Calculated properties

PBEsol on HSE06 geometries predicts that an O vacancy (charge 0; 1.9 Å into the amorphous Al2O3 from the interface; nearest its centre are Al at 1.5 Å, Al at 1.8 Å and Al at 2.2 Å) in a stack of amorphous HfO2 on amorphous Al2O3 (remark: atoms' shifts narrowly missed their lab check; one small model of the interface) has an initial-state O 1s binding-energy shift caused by the defect (one atom 3.2 Å from the defect's centre, the higher in value of 2 sorts there) of 0.22 eV, an initial-state O 1s binding-energy shift caused by the defect (one atom 3.3 Å from the defect's centre) of 0.02 eV, an initial-state O 1s binding-energy shift caused by the defect (one atom 3.4 Å from the defect's centre) of -1.01 eV, an initial-state Al 2p binding-energy shift caused by the defect (one atom 3.4 Å from the defect's centre) of 0.08 eV and an initial-state Al 2p binding-energy shift caused by the defect (one atom 3.6 Å from the defect's centre) of 0.17 eV.